Computed values

- C1 Cr1 Mo1 Si2 Y2 (Cm), Mn incorporated on the Cr sublattice (Mn$_{\mathrm{Cr}}$), 1 out of 4: r2SCAN meta-GGA substitution energy -0.3 eV
- Mn5Si3-type Y$_{5}$Si$_{3}$, Au incorporated on the Si sublattice (Au$_{\mathrm{Si}}$), 1 out of 12: HSE06 hybrid DFT (remark: doubtful: it includes the strain energy of another functional's geometry) substitution energy 0.8 eV
- Ge1 Ta1 (P2$_{1}$3), As incorporated on the Ge sublattice (As$_{\mathrm{Ge}}$), 1 out of 16: GGA-PBEsol substitution energy -0.4 eV
- Al4 Co1 Cu2 Ru1 (P4mm), Cd incorporated on the Al sublattice (Cd$_{\mathrm{Al}}$) (next to 6 Al, 4 Co and 4 Cu), 1 out of 16: MACE-MPA-0 (machine-learned potential) substitution energy 1.5 eV
- Co1 Pt1 Ti1 W1 (Pmmm), Pb incorporated on the Pt sublattice (Pb$_{\mathrm{Pt}}$), 1 out of 8: GGA-PBEsol substitution energy 2.7 eV
- Cd5 Hg1 Mg1 Te7 (P1), I incorporated on the Te sublattice (I$_{\mathrm{Te}}$) (site 5 of 7), 1 out of 14: r²SCAN+rVV10+SOC (remark: doubtful: it includes the strain energy of another functional's geometry) substitution energy 0.7 eV
- NiAs-type titanium(II) sulfide, Co incorporated on the Ti sublattice (Co$_{\mathrm{Ti}}$), 1 out of 18: r²SCAN+rVV10 (remark: doubtful: the cells may be in different spin or electronic states, so their differences needn't come from the stated change) substitution energy 2.3 eV
- Sc3InN4 (I4/mmm), Sn substituting for In, 1 in 4: SCAN (remark: doubtful: it includes the strain energy of another functional's geometry) substitution energy 0.9 eV
- Al5 In1 (P4/mmm), Si incorporated on the Al sublattice (Si$_{\mathrm{Al}}$) (site 1 of 3), 1 out of 20: r2SCAN meta-GGA (remark: doubtful) substitution energy 0.5 eV
- magnesium heptaboride (MgB$_{7}$) (C2/m), Sn incorporated on the Mg sublattice (Sn$_{\mathrm{Mg}}$) (12-fold site), 1 out of 8: HSE06 hybrid DFT (remark: doubtful: it includes the strain energy of another functional's geometry) substitution energy 6.2 eV
- La1 Ni1 Pt4 (P$\bar{3}$1m), Ir incorporated on the Pt sublattice (Ir$_{\mathrm{Pt}}$) (6-fold site), 1 out of 24: PET-MAD-S 1.6 (machine-learned potential) substitution energy 0.9 eV
- ordered In$_{0.125}$Ga$_{0.625}$Al$_{0.25}$N (C222), O incorporated on the N sublattice (O$_{\mathrm{N}}$) (next to 1 Al, 2 Ga and 1 In), 1 out of 16: MACE-MPA-0 (machine-learned potential) substitution energy -2.4 eV
- L12 Fe$_{3}$Pt, Au incorporated on the Fe sublattice (Au$_{\mathrm{Fe}}$), 1 out of 24: BEEF-vdW (remark: doubtful: it includes the strain energy of another functional's geometry) substitution energy 0.5 eV
- ordered Ba$_{0.5}$Ca$_{0.5}$Te$_{2}$ (P4/nbm), Na incorporated on the Ca sublattice (Na$_{\mathrm{Ca}}$), 1 out of 8: r2SCAN meta-GGA substitution energy 1.9 eV
- MgAgAs-type TiPtGe, Br incorporated on the Ge sublattice (Br$_{\mathrm{Ge}}$), 1 out of 8: optB86b-vdW (remark: doubtful: it includes the strain energy of another functional's geometry) substitution energy 3.2 eV
- CdZn4SeTe4 (Cm), Hg substituting for Cd, 1 in 5: N12 (remark: doubtful: it includes the strain energy of another functional's geometry) substitution energy 0.6 eV
- PbS (P63/mmc), In substituting for Pb, 1 in 18: r2SCAN meta-GGA substitution energy 0.5 eV
- Co2GeSi (R3), Zn substituting for Ge (site 2 of 2), 1 in 8: r2SCAN meta-GGA substitution energy -0.3 eV
- Pt3Bi4Te2 (P31m), I substituting for Te, 1 in 6: r²SCAN+SOC (remark: doubtful: it includes the strain energy of another functional's geometry) substitution energy 0.4 eV
- NaLiBa2H6 (P4/mmm), Cd substituting for Na, 1 in 4: r²SCAN+D3(BJ) (remark: doubtful: it includes the strain energy of another functional's geometry) substitution energy 1.8 eV
- Hf2Zn3Ga (Fmmm), In substituting for Zn (site 2 of 2), 1 in 18: DFT-LDA (remark: doubtful: it includes the strain energy of another functional's geometry) substitution energy 0.6 eV
- Cd2 Mg1 O6 Zn3 (Pm), Hg incorporated on the Cd sublattice (Hg$_{\mathrm{Cd}}$) (site 1 of 2), 1 out of 4: r²SCAN+D4 substitution energy 1.9 eV
- Ag8 Ca3 (Im$\bar{3}$m), Pd incorporated on the Ag sublattice (Pd$_{\mathrm{Ag}}$) (6-fold site), 1 out of 32: HSE06 hybrid DFT substitution energy -0.6 eV
- post-perovskite MgGeO3 (Cmcm), Mo substituting for Mg, 1 in 6: HSE06 hybrid DFT (remark: doubtful: it includes the strain energy of another functional's geometry) substitution energy 5.9 eV
- In4 N3 P1 (Pm), As incorporated on the N sublattice (As$_{\mathrm{N}}$) (site 2 of 3), 1 out of 12: DFT-LDA (remark: doubtful: it includes the strain energy of another functional's geometry) substitution energy 1.0 eV
- chalcopyrite CuGaTe2 (I-42d), Sn substituting for Cu, 1 in 8: SevenNet-0 (machine-learned potential) substitution energy 0.6 eV
- A15 V3Sb (Pm-3n), Pb substituting for Sb, 1 in 8: BEEF-vdW (remark: doubtful: it includes the strain energy of another functional's geometry) substitution energy 1.9 eV
- Co5 Fe3 (R$\bar{3}$m), Ru incorporated on the Co sublattice (Ru$_{\mathrm{Co}}$) (next to 8 Co), 1 out of 20: GGA-PBEsol substitution energy 0.7 eV
- Fe4 Mn1 Sc1 (F$\bar{4}$3m), Al incorporated on the Fe sublattice (Al$_{\mathrm{Fe}}$), 1 out of 16: PET-OMat-S (machine-learned potential) substitution energy -0.5 eV
- Al1 Pd1 Pt2 (P4/mbm), Hg incorporated on the Al sublattice (Hg$_{\mathrm{Al}}$), 1 out of 8: rev-vdW-DF2 (remark: doubtful: it includes the strain energy of another functional's geometry) substitution energy 3.0 eV
- C1 Hf1 Te1 Zr1 (P6$_{3}$mc), I incorporated on the Te sublattice (I$_{\mathrm{Te}}$), 1 out of 8: BEEF-vdW (remark: doubtful: it includes the strain energy of another functional's geometry) substitution energy 0.9 eV
- chalcopyrite zinc silicon diarsenide, Ge incorporated on the Zn sublattice (Ge$_{\mathrm{Zn}}$), 1 out of 10: HSE06 hybrid DFT substitution energy 2.5 eV